Calculated properties

r2SCAN+rVV10 run on a-Al2O3 (7.2 F/nm²), C atom (in CH3; bonded to 3 H, and to Al of the surface) of reacted InMe3 (split into C2H6In (on F) and CH3 (on Al)), coverage 0.90 per nm² (remark: one small patch, and a learned potential made the glass; the surface is metastable, as it has a lower form; other products may be lower) finished: interatomic distance between bonded C and H atoms = 1.09 Å, C–Al bond length to the surface = 1.94 Å, height h above the top non-H atom of the adsorbate-free slab = 0.9 Å
r2SCAN+rVV10 run on Mo(110)-(2×1) with 0.5 ML of O in threefold hollow sites, C atom (bonded to 3 H and C; one of 3 alike) of intact adsorbed tBuCOOH, coverage 0.89 per nm² finished: interatomic distance between bonded C and H atoms = 1.09 Å, bond length d(C-C) = 1.53 Å, height h above the top non-H atom of the adsorbate-free slab = 4.4 Å